[r2SCAN+rVV10//rev-vdW-DF2] MoO2I2 on Si-precovered Mo(321) (5.4 Si/nm²), 1.11 nm² cell (remark: the same calculation in rev-vdW-DF2 missed its lab check on clean surfaces; it may split as it lands): adsorption energy (negative if bound) = -4.97 eV
[HSE06 on r2SCAN geometries (VASP)] SiC (P63mc, No. 186), one O atom replacing one C atom at the (5,3)-type triple Shockley SF on (0001), 4H polytype, Zhdanov numbers counted towards the Si face, charge 0 (remark: not checked against measurements; a lower structure may be missing): segregation energy (on the site nearest the fault plane, negative if bound, from the bulk's cubic site) = -0.015 eV, segregation energy (on the lowest site near the fault, negative if bound, from the bulk's cubic site) = -0.298 eV
[LC-ωPBE-D3(BJ)/SMD//B3LYP-D4] Sn–O bond cleavage in Sn(OH)3-OSn(OH)3 (SnO2 cluster model) by HO2⁻ in aqueous solution with the anion's O–O bond left intact, 3 further explicit waters, etchant at 1 mol/L, a path on which the metal first binds the new group (remark: this method missed its lab check; the change with temperature is unreliable; rough, as its top isn't a saddle; the metal has fewer neighbors than in many solids, so may react far more easily than its film; the metal may hold too few waters; ωB97M-V's barriers on metals are below measured ones; forms with a further bridge, which can be much lower, were left out): log10 of the Eyring rate per bond in s⁻¹ (80 °C, 1 mol/L of etchant) = 6.1
[r2SCAN meta-GGA] HfZrO4 (Pc, No. 7), complex formed by a N-for-O substitution and a La-for-Zr substitution (N_O–La_Zr), an ordered alloy, in its lowest form at each charge (remark: the supercell may bias an open shell's anisotropy; not checked against measurements): slope of the formation energy with tensile biaxial strain in the (001) plane (charge +1, Fermi level at the valence band top) = -285 meV/%, slope of the formation energy with tensile strain under uniaxial stress along [100] (charge +1, Fermi level at the valence band top) = -131 meV/%
[HSE06 hybrid DFT] diamond cubic Si, complex formed by a native Si interstitial and substitutional Ge (Si_i–Ge_Si), net spin 1 μB at charge +1 and 0 μB at charge 0, in a metastable form at charge +1 (remark: it has rearranged away from the named sites; one charge is never the lowest (negative U); such values missed their lab check): emission width at 0 K (electron capture at charge +1) = 0.13 eV
[PBE0-D3(BJ)/SMD//B3LYP-D4 with no outer waters] aqueous equilibrium [Y(SO4)(H2O)7]⁺ + SO4²⁻ ⇌ [Y(SO4)2(H2O)7]⁻, ligand, in any protonation state: sulfate (remark: the same calculation in ωB97M-V/SMD missed its lab check; the method's mean absolute error on like measurements is 10.0 log units): log10 of the binding constant at 25 °C = 5.6
[r2SCAN+rVV10] one Mg atom on suspended single-layer 1H-MoSe2 with one O substituting for Se on the upper side, where it lands from above (remark: this method missed its lab check): height above the sheet's mid-plane = 3.00 Å
[RPBE on rescaled PBEsol geometries] TiN (Fm-3m, No. 225), F atom adsorption on the (100) surface, unreconstructed, with the step along [010], on the vicinal (501) surface with terraces 10.5 Å wide, one F per 8.4 Å of step, with F at the step, bonded to 1 Ti of the step's edge and 1 Ti of the step's foot (remark: not checked against measurements): energy relative to its best terrace site = -0.73 eV